Simulation summary

At the PET-OMat-S (machine-learned potential) level, Cr2MoN4W (space group Cm) (under biaxial strain of -1.2% in the (100) plane) shows an energy relative to the unstrained structure of 4.020 meV/atom and a mean biaxial stress (tension positive) of -6.387 GPa.